polar orthorhombic (Pca21) HfO2 with Sc on 6.25% of the cation sites and compensating vacancies on 1.56% of the O sites (coherent with the (111) plane of the polar phase at -1% biaxial strain, in its own most stable orientation, one SQS supercell (Hf30Sc2O63)) was studied in r2SCAN+rVV10, where its Q_Bader(Sc), mean equals 2.11 e, its Q_Bader(Hf), mean equals 2.73 e and its Q_Bader(O), mean equals -1.36 e.